Simulation summary

When the gas-phase addition Mo((CH3)3CN)2Cl2 + H2 → MoH((CH3)3CNH)((CH3)3CN)Cl2 is calculated with ωB97X-D3(BJ), the Hirshfeld charge on the Mo in the first reactant is 0.70 e, the H-H distance (reacting bond in the second reactant) is 0.76 Å and the H-H Mayer bond order (reacting bond in the second reactant) is 1.00. When the gas-phase reaction Mo(cyclo[CH2CHCHCHCHCHCH])(CO)2 + Si(OH)(OSiH3)3 → MoH(OSi(OSiH3)3)(cyclo[CH2CHCHCHCHCHCH])(CO)2 (second reactant: a molecular model of a lone silanol; surface modeled: silica) is calculated with ωB97X-D3(BJ), the Hirshfeld charge on the Mo in the first reactant is 0.37 e, the H-O distance (reacting bond in the second reactant) is 0.96 Å and the H-O Mayer bond order (reacting bond in the second reactant) is 0.93. When the gas-phase addition reaction between MoO2(acac)2 and CH3OH that gives MoO(CH3O)(acac)2(OH) (acac: acetylacetonate) is calculated with ωB97X-D3(BJ), the Hirshfeld charge on the Mo in the first reactant is 0.93 e, the H-O distance (reacting bond in the second reactant) is 0.96 Å and the H-O Mayer bond order (reacting bond in the second reactant) is 0.98.